hybrid DFT (HSE06) gives Ge-site Si (SiGe) (5-fold site) in monoclinic La<sub>3</sub>Pd<sub>4</sub>Ge<sub>4</sub> (#12) (substitution level 1/12) a near-Fermi-level density of states (DOS, window half-width ≈ 0.4 eV) of 0.495 states/eV per atom. SCAN+rVV10 predicts that Ba3VO5 (I4/mcm) has a maximum spin magnetic moment on a single atom of 0.898 μ_B.